Simulation summary

compound	space group	system	theory	remark	result	observed
Sr3LaP3	P213	-	r2SCAN with spin–orbit coupling	-	intrinsic S at 900 K 422 μV/K	-
Al2TeSe4	I4/m	-	r2SCAN+rVV10	-	nearest-neighbour bond length d(Al–Se) 2.41 Å; nearest-neighbour bond length d(Te–Se) 2.83 Å	-
Zn3MnS4	P3m1	-	r2SCAN and HSE06	-	strongest IR peak position 274 cm⁻¹; intensity of the strongest infrared line 736 km/mol; sum of IR intensities 2107 km/mol; highest polar LO phonon frequency 349 cm⁻¹	-
La6NiGe2S14	P3	-	r2SCAN	-	average vibrational frequency of the lanthanum atoms 109 cm⁻¹; average vibrational frequency of the nickel atoms 126 cm⁻¹; average vibrational frequency of the germanium atoms 214 cm⁻¹; average vibrational frequency of the sulfur atoms 229 cm⁻¹	-
Y3MgAlS7	P63	at 600 K	r2SCAN	-	phonon thermal conductivity 1.1 W/(m K); isotopically pure lattice thermal conductivity 1.1 W/(m K); lattice thermal conductivity at a crystallite size of 100 nm 0.99 W/(m K); thermal diffusivity due to phonons 0.59 mm²/s; C_V 1.92 MJ/(m³ K); heat-capacity-weighted anharmonic phonon linewidth as a percentage of frequency 4.2	-
Rb3(CO3)F	R-3c	-	r2SCAN	without LO-TO splitting	highest Γ-point phonon frequency 1396 cm⁻¹	-
barium borophosphate	P3221	at 300 K	r2SCAN	-	frequency at 50% cumulative lattice thermal conductivity 59 cm⁻¹; frequency at 90% cumulative lattice thermal conductivity 582 cm⁻¹	-
Sc4C3	I-43d	-	r2SCAN	-	temperature coefficient of the valence band edge at 300 K (fixed lattice) -0.11 meV/K; ZPR_v at fixed lattice constants -8 meV; VB edge energy shift ΔE_v at 300 K excluding lattice expansion -30 meV	-
azurite (Cu3(CO3)2(OH)2)	-	-	r2SCAN	-	constant-volume specific heat capacity at 298 K 0.646 J g⁻¹ K⁻¹	-
MgBeSi2P4	I-4	at 600 K	r2SCAN	-	phonon frequency at 50% of cumulative κ_lat (grain size 100 nm) 110 cm⁻¹; phonon frequency at 90% of cumulative κ_lat (grain size 100 nm) 229 cm⁻¹	-
Ba5B4TeO14	P4/mnc	-	r2SCAN	-	average vibrational frequency of the barium atoms 100 cm⁻¹; average vibrational frequency of the boron atoms 881 cm⁻¹; average vibrational frequency of the tellurium atoms 244 cm⁻¹; average vibrational frequency of the oxygen atoms 451 cm⁻¹	-
MgIr2	P63/mmc	-	PBEsol with spin–orbit coupling	-	high-energy cut-off of the phonon spectrum 34 meV	-
low-barium disilicate	-	-	r2SCAN	-	α_V/3 at 100 K 8.3 ×10⁻⁶ K⁻¹; α_V/3 at 200 K 10.9 ×10⁻⁶ K⁻¹; α_V/3 at 300 K 12.0 ×10⁻⁶ K⁻¹; α_V/3 at 400 K 12.6 ×10⁻⁶ K⁻¹; α_V/3 at 500 K 13.0 ×10⁻⁶ K⁻¹; α_V/3 at 700 K 13.4 ×10⁻⁶ K⁻¹	linear thermal expansion coefficient = 14.1 10⁻⁶/K
FeIr3	Pm-3m	-	PBEsol	-	ħω_p for each spin channel 4.1 eV; density of states at the Fermi level per spin 0.56 per eV per atom; λ_ep in each spin channel 0.60; transport e-ph coupling strength for each spin direction 0.62	-
Ti7NbN8	Fm-3m	-	r2SCAN	-	intraband plasma frequency Ω_p 7.0 eV; RMS Fermi speed 0.67 ×10⁶ m/s; ħω_ln 28 meV; α²F(ω)/ω-weighted RMS phonon energy 36 meV; λ⟨(ħω)²⟩ 1300 meV²; phonon energy ħω where cumulative λ(ω) reaches λ/2 24 meV	-
ordered InAs0.5P0.5	I-42d	-	HSE06 with spin–orbit coupling	-	S (undoped, τ ∝ 1/DOS, 600 K) -717 μV/K; S (undoped, τ ∝ 1/DOS, 900 K) -465 μV/K	-